DFT results

2H-tungsten diselenide, point defect Au_i by r²SCAN+rVV10 => distance between Au and its nearest neighbor Se in the +1 charge state 2.32 Å, distance between Au and its nearest neighbor Se in the 0 charge state 2.63 Å, distance between Au and its nearest neighbor Se in the -1 charge state 2.63 Å